Calculated properties

Compound  Case  Method  Remark  Result
amorphous HfO2 with 6.7 OH per nm²  reaction C8H17S* + H* → OctSH at a full inhibitor layer of 1-octanethiol (bound by OctSH + OH* → C8H17S* + H2O; 4.2 per nm²), 1.19 nm² cell  transition-state theory on ωB97M-V//r²SCAN+rVV10  r2SCAN+rVV10 missed its lab check on layers' densities and losses; one patch of a glass that a learned potential made; the loss may only thin the layer  base-10 logarithm of the per-site net rate in s⁻¹ at 150 °C, assuming no competing reactions 0.7; base-10 logarithm of the per-site net rate in s⁻¹ at 250 °C, assuming no competing reactions 4.4; base-10 logarithm of the per-site net rate in s⁻¹ at 350 °C, assuming no competing reactions 6.9; base-10 logarithm of the per-site net rate in s⁻¹ at 450 °C, assuming no competing reactions 8.5
Ru(0001) with 1 ML of H in fcc hollow sites  reaction Ru(tmm)(CO)3 → Ru(tmm)(CO)2* + CO* (Ru(tmm)(CO)3 = tricarbonyl(trimethylenemethane)ruthenium), A = 1.01 nm², P = 10 Pa  transition-state theory on optB88-vdW//r²SCAN+rVV10  r2SCAN+rVV10 missed its lab check on sticking probabilities; another reaction may be faster  Arrhenius activation energy of the reaction from the adsorbed state at 250 °C 1.35 eV; log10 of the rate constant from the adsorbed state in s⁻¹ at 250 °C -1.0; log10 kr (reverse reaction, kr in s⁻¹) at 250 °C 2.8; log10 of the one-way (forward) rate per site in s⁻¹ at 250 °C, with no reverse reaction -9.2